DFT (r2SCAN) predicts that TlBa7(BO3)6 in R-3 has a plasma frequency ωp of 0.43 eV, a r.m.s. Fermi speed of 0.49 ×10⁵ m/s, a figure of merit ρ0λ of 146 ×10⁻¹⁶ Ω m², a smallest intraband plasma frequency of 0.27 eV, a highest plasma frequency ωp in any direction of 0.49 eV and a product of bulk resistivity and mean free path (ρ0λ) along the optimal axis of 117 ×10⁻¹⁶ Ω m².
DFT (r2SCAN) gives Mn3Fe9Co in P1 a plasma frequency ωp of 3.97 eV, a r.m.s. Fermi speed of 3.35 ×10⁵ m/s, a figure of merit ρ0λ of 13.5 ×10⁻¹⁶ Ω m², a smallest intraband plasma frequency of 2.93 eV, a highest plasma frequency ωp in any direction of 5.38 eV and a product of bulk resistivity and mean free path (ρ0λ) along the optimal axis of 7.81 ×10⁻¹⁶ Ω m².